Formula, Space group, Case, Method, Remark, Result, measured
Ti2TaIr3, Pmma, -, DFT-r2SCAN, -, field gradient's asymmetry (Ta) 0.18, -
CuInO(PO4), Pnma, absolute temperature 600 K, DFT-r2SCAN, -, lattice thermal conductivity within one 100 nm grain (a) 1.6 W/(m K); lattice thermal conductivity within one 100 nm grain (b) 2.4 W/(m K); lattice thermal conductivity within one 100 nm grain (c) 1.9 W/(m K), -
YV4Fe8, I4/mmm, -, r2SCAN with spin–orbit coupling, -, magnetic anisotropy constant 0.24 MJ/m³; magnetic anisotropy energy 0.022 meV per magnetic atom; magnetic anisotropy field 0.83 T; magnetic hardness parameter 0.75; bound on the energy product 106 kJ/m³, -
Nb2Rh4Zn3, C2/m, "neutral Nb vacancy defect (VNb), niobium-rich environment", DFT-r2SCAN, -, unrelaxed formation energy 3.12 eV, -
NaTeF6, P312, -, DFT-HSE06, -, theoretical band gap 1.54 eV, -
Ba2IrO3, Immm, -, DFT-r2SCAN, -, quadrupole coupling size (Ir) 262 MHz; highest NQR line (Ir) 132 MHz, -
Hf3Fe8In, R3m, -, r2SCAN with spin–orbit coupling, -, magnetic anisotropy constant -0.58 MJ/m³; magnetic anisotropy energy -0.079 meV per magnetic atom, -
Ca2AuIn8, P4/mmm, 197Au Mössbauer spectrum, DFT-r2SCAN, -, quadrupole splitting (Au) 0.16 mm/s; field gradient Vzz (Au) 1.52 ×10²¹ V/m²; field gradient's asymmetry (Au) 0.00, -
CsSm(CO3)2, C2/c, "substitutional Tm on the Sm site (TmSm), growth conditions giving the lowest defect formation energy", r2SCAN with HSE06 band edges, -, formation energy with Fermi level in mid gap 0.18 eV, -
Fe4Rh3Pt2, C2/m, -, r2SCAN with spin–orbit coupling, -, "orbital moments (spins along [1 0 0.07], Pt) 0.122 μB; orbital moments (spins along b, Pt) 0.107 μB", -
Ag2In2GeO6, C2/m, -, DFT-r2SCAN, -, rms displacement along one axis at 0 K (Ag) 0.047 Å; rms displacement along one axis at 0 K (In) 0.035 Å; rms displacement along one axis at 0 K (Ge) 0.035 Å; rms displacement along one axis at 0 K (O) 0.053 Å, -
EuReH9, P6_3/mmc, -, r2SCAN with spin–orbit coupling, -, magnetic anisotropy constant -1.54 MJ/m³; magnetic anisotropy energy -0.93 meV per magnetic atom, -
film of ZrB2(10-11) on NbAs(001), -, -, r2SCAN+rVV10, the work of separation and contact potential missed their lab checks, work of separation 2.11 J/m²; contact potential -0.23 eV, -
RbLiHgBr4, P2_1/m, -, r2SCAN+rVV10, -, field gradient's asymmetry (Li) 0.06, -
BaLa3Ti4O12, P1, -, r2SCAN+U, -, energy of formation -3.53 eV per atom, -
LuNbOs2, P4/mmm, -, DFT-r2SCAN, -, field gradient Vzz (Os) 5.77 ×10²¹ V/m²; field gradient's asymmetry (Os) 0.00; quadrupole coupling size (Os) 120 MHz; highest NQR line (Os) 60.0 MHz, -
Cs2TlF6, Fm-3m, -, DFT-HSE06, -, sizes of the largest moments within atomic spheres (F) 0.25 μB; sizes of the largest moments within atomic spheres (Tl) 0.10 μB, -
Gd0.75Y0.25TaO4, C2/c, random alloy, DFT-r2SCAN, -, mixing energy 0.5 meV/atom; interaction parameter 0.017 eV per shared site; net spin moment 0.00 μB/atom, -
Y3Pd2AuIn3, P-62m, -, DFT-r2SCAN, -, field gradient Vzz (Au) 14.6 ×10²¹ V/m²; field gradient's asymmetry (Au) 0.00; quadrupole coupling size (Au) 194 MHz; highest NQR line (Au) 96.8 MHz, -
La2Rh3IrSn4, P-4m2, 193Ir Mössbauer spectrum, DFT-r2SCAN, -, quadrupole splitting (Ir) 0.11 mm/s; field gradient Vzz (Ir) 0.71 ×10²¹ V/m²; field gradient's asymmetry (Ir) 0.00, -
Pr2Pt2In, P4/mbm, -, DFT-r2SCAN, -, field gradient Vzz (Pt) 27.9 ×10²¹ V/m²; field gradient's asymmetry (Pt) 0.25, -
Na2BiF6, P4_2/mnm, -, r2SCAN shifted to the HSE06 gap, -, refractive index at 589 nm (across c) 1.36; refractive index at 589 nm (along c) 1.53, -
Co6AlGe, P4/mmm, -, r2SCAN with spin–orbit coupling, -, magnetic anisotropy constant -0.042 MJ/m³; magnetic anisotropy energy -0.0041 meV per magnetic atom, -
Cs2OsO3, P6_3/mmc, 189Os Mössbauer spectrum, r2SCAN+rVV10, -, quadrupole coupling (Os) 5.54 mm/s; field gradient Vzz (Os) 7.78 ×10²¹ V/m²; field gradient's asymmetry (Os) 0.00, -
CsCuS6, P-1, r2SCAN+rVV10 optimized structure, G0W0 from HSE06, -, theoretical band gap 2.55 eV, band gap = 2.2 eV
ZnSc2O4 spinel, -, "substitutional Co on the Zn site (CoZn), growth conditions giving the lowest defect formation energy", r2SCAN with HSE06 band edges, further charges may be stable, formation energy with Fermi level in mid gap 0.27 eV, -
Ge2SiAs3, C2/m, "substitutional C on the As site (CAs), crystallographic site 4i, (x, y, z) = (0.04, 0, 0.33)", DFT-HSE06, -, transition level above valence band (0/-1) 0.04 eV; transition level below conduction band (0/-1) 1.06 eV, -
AgIn5Se8, P-42m, -, HSE06 with spin–orbit coupling, -, undoped Seebeck coefficient (600 K) -723 μV/K, -
Ag3Sn2Ge3P6, I-43m, substitutional S on the P site (SP), DFT-HSE06, further charges may be stable, transition level above valence band (+1/-1) 0.45 eV; transition level below conduction band (+1/-1) 0.06 eV, -
HfSiTe, P4/nmm, -, r2SCAN with spin–orbit coupling, "The undoped crystal's own electrons and holes change the coefficient by 10 μV/K or more up to 10²¹ per cm³ at 300 K, up to 10²¹ at 600 K and up to 10²¹ at 900 K, and the second set's often at heavier doping and lower temperature too. Those values, of which some even have their sign reversed, hang on the overlap, and on giving electrons and holes the same relaxation time. r2SCAN can close a real gap. HSE06 gives these bands no gap", "undoped Seebeck coefficient (a, 300 K) -1 μV/K; undoped Seebeck coefficient (a, 600 K) -3 μV/K", -
Na4Ti5O12, C2/m, holes, r2SCAN with spin–orbit coupling, -, highest power factor over relaxation time (600 K) 20 ×10¹⁰ W/(m K² s); highest power factor over relaxation time (900 K) 27 ×10¹⁰ W/(m K² s), -
FeIr2, I4/mmm, -, DFT-r2SCAN, -, field gradient Vzz (Ir) 3.91 ×10²¹ V/m²; field gradient's asymmetry (Ir) 0.30; quadrupole coupling size (Ir) 77.1 MHz; highest NQR line (Ir) 39.1 MHz, -